Simulation summary

Q: What does r²SCAN with semicore states give for a Ga atom (bonded to 5 O at 1.90 to 2.03 Å) in a-InGaZnO4 obtained at a quenching rate of 270 K ps⁻¹ (defect-free, quenched sample 1) (remark: such values missed their lab check; a learned potential made the glass)?
A: The ⁷¹Ga QCC (C_Q) is 9.1 MHz.